Q: What does PBEsol give for Sc<sub>Co</sub> in Heusler Co<sub>2</sub>MnSi (Fm-3m, cubic) (1 in 16) (remark: doubtful: the average over energy may be far from the value at the Fermi level itself, and can even change the other way)?
A: The average DOS within approximately ±0.4 eV of the Fermi level is 0.450 states/eV per atom and the spin polarisation in the vicinity of the Fermi level is 19.22 %.